DFT results

Within DFT (LDA), Mg2Pt5P2 (P4/mmm) is found to have an electronic DOS in a window of about ±0.4 eV centered on the Fermi energy of 0.264 states/eV per atom.
Within DFT (r2SCAN), SrYCuS3(0 1 0) surface (P2_1/m) (3.9 Å thick) is found to have an average nearest-neighbour interatomic distance of 2.471 Å, a slab thickness d between the centres of the outermost atoms of 3.219 Å and a minimum distance between any two atoms of 2.247 Å.